Simulation summary

With r2SCAN+rVV10, we obtain for InTeF (P21/m) an electron mass within layers of 0.36 m_e, an electron density of states mass of 0.65 m_e, an effective density of conduction states at 300 K of 1.3e+19 per cm³, a distance to the next conduction band of 0.82 eV, a hole mass of 0.38 m_e and a hole mass within layers of 0.28 m_e.